Q: What does r2SCAN give for Ti8Ni8In3 in P4/m?
A: The average volume per atom is 15.2 Å³/atom.

Task: estimate the G0W0 from r2SCAN result for Tm2CdS4 in Fd-3m (remark: 4f levels left out).
Answer: minimum direct band gap Eg (G0W0 on r2SCAN) 2.79 eV and offset of the smallest direct gap above the band gap in G0W0 starting from r2SCAN 0.00 eV
When it is measured, the band gap is 2.4 eV (spinel).

Q: What does r2SCAN give for CeRu6B4 in P-6?
A: The density is 9.69 g/cm3, the energy above the convex hull of competing phases is 240 meV/atom, the cohesive energy Ec is 6.27 eV per atom and the total DOS at the Fermi energy is 0.84 per eV per atom.

Q: What does r2SCAN give for CaCd(SeO3)2 in P21/c?
A: The formation energy per atom is -1.52 eV per atom.